Simulation summary

## Ni$_{3}$Co$_{4}$Ir in P3m1, No. 156
hybrid DFT (HSE06) results
remark: doubtful: the cells may be in different spin or electronic states, so their differences needn't come from the stated change
net spin moment: 1.36 μB per atom